Calculated properties

PbCdSe2 (space group R-3m), -1% uniaxial strain along [0001]
functional: PET-MAD-S 1.6 (machine-learned potential)
strain-induced change in total energy: 0.466 meV atom⁻¹
uniaxial normal stress (compression negative): -0.572 GPa

γ-GaSe (space group R3m), +3% shear strain between [11-20] and [1-100]
functional: r2SCAN+D3(BJ)
strain-induced change in total energy: 2.682 meV atom⁻¹
shear stress: 1.167 GPa